Simulation summary

Calculations on orthorhombic Bi2CaBa2 (space group Cmc21) with r2SCAN+rVV10 yield an average phonon frequency of the Ba atoms of 72 cm⁻¹, an average phonon frequency of the Ca atoms of 165 cm⁻¹ and an average phonon frequency of the Bi atoms of 64 cm⁻¹.